GeSnS3Te (P3m1); r2SCAN+D3(BJ); volume 23.1 Å³/atom
ZnPtSr (P-6m2); mBEEF; formation energy -0.74 eV/atom
HgMg2N2 (I4/mmm); hybrid DFT (HSE06); volume 12.9 Å³/atom
Au3RbSi (R3m); DFT (LDA); bulk modulus 77 GPa
Li6AsSb (P-6m2); hybrid DFT (HSE06); calculated band gap 0.89 eV
HfCa6S8 (Fm-3m); PET-OMat-S (machine-learned potential); bulk modulus 52 GPa
TiBaN2 (I-42d); PET-MAD-S 1.6 (machine-learned potential); lowest optical phonon at the zone centre (negative if imaginary) 86.37 cm⁻¹
AlGaInAs3 (Cm); DFT (LDA); hole mass (harmonic mean over directions) 0.097 m_e
thallium hexafluoroarsenate (TlAsF6) (R-3m); hybrid DFT (HSE06); calculated band gap 6.17 eV
Zr2GaN (R-3m); SevenNet-0 (machine-learned potential) (remark: without LO-TO splitting); highest zone-center phonon frequency 455 cm-1
Cd3Se2Te (P3m1); Stillinger-Weber (force field); lowest optical phonon at the zone centre (negative if imaginary) 30.00 cm⁻¹
GaHg2AgTe4 (I-42m); DFT-PBEsol; bulk modulus 45 GPa
CdLiNaO2 (P3m1), +3% biaxial strain in the (11-20) plane; DFT (r2SCAN); volume 12.8 Å³/atom
TiO3 (P6_322), on the lattice of IrO3; hybrid DFT (HSE06); density of states within about 0.2 eV of the Fermi level 0.124 states/eV per atom; spin polarisation near the Fermi level -100 %; largest spin moment on one atom 0.693 μB
In6Zr (Fm-3m); MACE-MPA-0 (machine-learned potential); formation energy -0.15 eV/atom
SnSi3 (Pmmn), -2.25% biaxial strain in the (010) plane, other dimensions held; DFT (r2SCAN); lowest optical phonon at the zone centre (negative if imaginary) 72.94 cm⁻¹
L12 MnPt3 (Pm-3m), -1.6% biaxial strain in the (110) plane; DFT (r2SCAN); lowest optical phonon at the zone centre (negative if imaginary) 117.4 cm⁻¹
BiAgCa (P6_3mc); PET-OMat-S (machine-learned potential) (remark: without LO-TO splitting); highest zone-center phonon frequency 184 cm-1
HfPt4Se9Te (P3m1); r2SCAN+rVV10; lowest optical phonon at the zone centre (negative if imaginary) 16.60 cm⁻¹
CdPdRhSc (F-43m), on the lattice of ScRhNiCd; DFT-PBEsol (remark: without LO-TO splitting); highest zone-center phonon frequency 240 cm-1
WLuSr2O6 (C2/m), +6.75% shear strain between [100] and [010]; DFT (r2SCAN); mean distance to the nearest neighbour 2.102 Å; shortest distance from Lu to its first shell of neighbours 2.164 Å; longest distance from Lu to its first shell of neighbours 2.205 Å
GaMgCaSr (F-43m); DFT (r2SCAN); density of states within about 0.2 eV of the Fermi level 0.519 states/eV per atom; mean Fermi velocity 6.029 10⁵ m/s; Drude plasma energy (mean over directions) 4.409 eV; resistivity times mean free path, ρλ (mean over directions) 16.37 10⁻¹⁶ Ω m²
Ir2HfLa (P4/mmm); hybrid DFT (HSE06); lowest optical phonon at the zone centre (negative if imaginary) 74.10 cm⁻¹
Mo4C2SiGe (P-6m2); DFT-PBEsol; elastic constant C33 352.0 GPa; elastic constant C44 116.9 GPa; Poisson's ratio (Hill average) 0.327; longitudinal speed of sound in a polycrystal 6.582 km/s; transverse speed of sound in a polycrystal 3.335 km/s; elastic Debye temperature 475.7 K
Si2Ge3C (Imm2), +0.5% biaxial strain in the (001) plane; MS-B86bl; density of states within about 0.2 eV of the Fermi level 0.024 states/eV per atom; energy relative to the unstrained cell 0.574 meV/atom; mean in-plane stress, positive in tension 1.011 GPa
Bi2BaO4 (C2/m), at 6 GPa; r2SCAN+D3(BJ)-ATM; volume 16.8 Å³/atom
Cu6NbTi (P4/mmm); hybrid DFT (HSE06); lowest optical phonon at the zone centre (negative if imaginary) -75.45 cm⁻¹
Ag3Sb (Pmmn); DFT (LDA); density of states within about 0.2 eV of the Fermi level 0.243 states/eV per atom
1T-vanadium diselenide, -1.6% biaxial strain in the (0001) plane; SCAN; density of states within about 0.2 eV of the Fermi level 0.503 states/eV per atom; mean Fermi velocity 1.950 10⁵ m/s; spin polarisation near the Fermi level 74.61 %; largest spin moment on one atom 1.325 μB
Zr3HfN (Pm-3m); MACE-MPA-0 (machine-learned potential); lowest optical phonon at the zone centre (negative if imaginary) 91.25 cm⁻¹
AlCo2Cr (I4/mmm); DFT (LDA); density of states within about 0.4 eV of the Fermi level 1.055 states/eV per atom; spin polarisation near the Fermi level 75.58 %; largest spin moment on one atom 1.444 μB
NbTaN2 (Pmma); DFT (r2SCAN); electron-phonon coupling constant λ 0.189; electrons' mean free path at 300 K 14.19 nm